Calculated properties

Task: estimate the DFT-LDA result for a neutral Ti vacancy (site 2 of 3) in a sheet of ZrTi3Te4P2 (20-atom cell).
Answer: density of states within about 0.4 eV of the Fermi level 0.522 states/eV per atom

Task: estimate the DFT-LDA result for a Sb-for-Nb substitution in HfNbS₄ in P2/m (1 in 4).
Answer: density of states within about 0.4 eV of the Fermi level 0.279 states/eV per atom

Q: What does WC give for Ti4Nb3Al9 in P4/mmm?
A: The density of states within about 0.4 eV of the Fermi level is 0.647 states/eV per atom.

Task: estimate the r2SCAN meta-GGA result for an As-for-C substitution in Si₇C in R3 (1 in 4).
Answer: density of states within about 0.4 eV of the Fermi level 0.167 states/eV per atom

Q: What does vdW-DF-cx give for Ge₂PbC₃ in P3m1?
A: The density of states within about 0.4 eV of the Fermi level is 0.175 states/eV per atom.

Task: estimate the GGA-PBEsol result for a neutral vacancy on the N sublattice (4-fold site) in YMo₄N₅ in P4/mmm (30-atom cell).
Answer: density of states within about 0.4 eV of the Fermi level 0.632 states/eV per atom

Q: What does LAK give for SrSi₆ in Cmcm?
A: The density of states within about 0.4 eV of the Fermi level is 0.213 states/eV per atom.

Q: What does GGA-PBE give for Ti₃Zr₂N₅ in C2/m (remark: doubtful: the k-mesh, or the interpolation on it, may be too coarse)?
A: The density of states within about 0.4 eV of the Fermi level is 0.427 states/eV per atom.

Task: estimate the r2SCAN meta-GGA result for TiHfNbC₃ in P3m1.
Answer: density of states within about 0.4 eV of the Fermi level 0.242 states/eV per atom

Q: What does GGA-PBE give for Fe3Si in Fm-3m?
A: The density of states within about 0.4 eV of the Fermi level is 0.815 states/eV per atom and the largest spin moment on one atom is 2.346 μB.
In the lab, it shows an ordered moment of 2.2 μB (D0_3 (AlFe3 type), for Fe, 0 K, C site).

Q: What does GGA-PBE give for Ta₅Ge₃ in I4/mcm?
A: The density of states within about 0.4 eV of the Fermi level is 0.386 states/eV per atom.

Task: estimate the r2SCAN+SOC result for Ti₄HfRuC₂N₄ in C2 (remark: doubtful).
Answer: density of states within about 0.4 eV of the Fermi level 0.510 states/eV per atom

Task: estimate the GGA-PBEsol result for Au on a lattice site in hcp Cu (1 in 36).
Answer: density of states within about 0.4 eV of the Fermi level 0.303 states/eV per atom

Q: What does GGA-PBEsol give for fcc Y?
A: The density of states within about 0.4 eV of the Fermi level is 1.550 states/eV per atom, the Young's modulus (Hill average) is 61.92 GPa, the elastic constant C11 is 61.57 GPa, the elastic constant C12 is 31.60 GPa and the elastic constant C44 is 34.60 GPa.
When Y (hcp, P63/mmc) is measured, the Young's modulus is 66.3 GPa (production-grade metal).

Q: What does PBE+D3(BJ) give for NbS₂ in Cm (remark: doubtful)?
A: The density of states within about 0.4 eV of the Fermi level is 0.683 states/eV per atom.

Q: What does GGA-PBEsol give for Ta2NbWMo2 in Cmm2?
A: The density of states within about 0.4 eV of the Fermi level is 0.681 states/eV per atom.

Q: What does GGA-PBE give for In substituting for Mo in WMoN2 in P3m1 (1 in 9)?
A: The density of states within about 0.4 eV of the Fermi level is 0.571 states/eV per atom.

Q: What does r2SCAN meta-GGA give for an I-for-Se substitution (3-fold site) in Nb₄VSe₈ in P6₃/mmc (1 in 16)?
A: The density of states within about 0.4 eV of the Fermi level is 0.303 states/eV per atom, the spin polarisation near the Fermi level is 22.29 %, the net spin moment of the cell is 3.839 μB and the largest spin moment on one atom is 1.999 μB.

Q: What does GGA-PBEsol give for a neutral vacancy on the Si sublattice (next to 1 Ge, 3 Mo, 2 Nb and 4 Si) in Nb₂Mo₂Ge₃Si₅ in Amm2 (36-atom cell)?
A: The density of states within about 0.4 eV of the Fermi level is 0.412 states/eV per atom.

Q: What does r2SCAN meta-GGA give for a Sn-for-Al substitution in PtCuAl₄ in I422 (1 in 16)?
A: The density of states within about 0.4 eV of the Fermi level is 0.334 states/eV per atom.

Q: What does PBE+D3(BJ) give for Ta₆S₆AsSe₅ in Cm (far pair)?
A: The density of states within about 0.4 eV of the Fermi level is 0.669 states/eV per atom and the interaction energy of the pair (negative for attraction) is -0.034 eV.

Q: What does r2SCAN meta-GGA give for Ta₆SnSb in Pm3̄ (remark: doubtful)?
A: The density of states within about 0.4 eV of the Fermi level is 0.638 states/eV per atom.

Task: estimate the DFT-LDA result for W₃Ge₂Si₄ in Fmm2.
Answer: density of states within about 0.4 eV of the Fermi level 0.178 states/eV per atom

Task: estimate the r2SCAN meta-GGA result for a Bi-for-Ge substitution (site 6 of 6) in Ge₃C in P3m1 (1 in 24).
Answer: density of states within about 0.4 eV of the Fermi level 0.208 states/eV per atom

Q: What does TPSS give for In substituting for Ag in CaAgGe in P-62m (16.7% In)?
A: The density of states within about 0.4 eV of the Fermi level is 0.444 states/eV per atom.

Q: What does SCAN give for WHfO₄ in Pmmm?
A: The density of states within about 0.4 eV of the Fermi level is 0.482 states/eV per atom.

Task: estimate the r2SCAN meta-GGA result for Pd4Se5S3 in R3 (remark: doubtful: the average over energy may be far from the value at the Fermi level itself, and can even change the other way).
Answer: density of states within about 0.4 eV of the Fermi level 0.537 states/eV per atom

Q: What does vdW-DF-C09 give for a neutral vacancy on the Se sublattice (site 3 of 3) in HfZrSe₃Te in P3m1 (24-atom cell)?
A: The density of states within about 0.4 eV of the Fermi level is 0.437 states/eV per atom.

Task: estimate the GGA-PBE result for a S-for-C substitution in HfC in I4/mmm (under +1% of biaxial strain in the (001) plane, 1 in 16).
Answer: density of states within about 0.4 eV of the Fermi level 0.160 states/eV per atom

Task: estimate the r2SCAN meta-GGA result for a neutral vacancy on the Hf sublattice (next to 4 P and 4 Si) in Hf₂Si₂PI in P4mm (24-atom cell).
Answer: density of states within about 0.4 eV of the Fermi level 0.374 states/eV per atom

Q: What does BLYP give for Re3MoS5Se3 in Pm?
A: The density of states within about 0.4 eV of the Fermi level is 0.364 states/eV per atom.

Task: estimate the revTPSS result for NbWMo₂Ge₄Si₄ in P1.
Answer: density of states within about 0.4 eV of the Fermi level 0.268 states/eV per atom